Simulation summary

tetragonal NaGe5 (P-42_1m, No. 113), uniaxial [110] strain of +1% | r²SCAN+rVV10 | DOS within ~0.4 eV of E_F: 0.183 states/eV per atom
orthorhombic Hf3Nb5N8 (Fmm2, No. 42), -1.5% (001) biaxial strain | DFT-PBE (remark: doubtful: the average over energy may be far from the value at the Fermi level itself, and can even change the other way) | DOS within ~0.4 eV of E_F: 0.329 states/eV per atom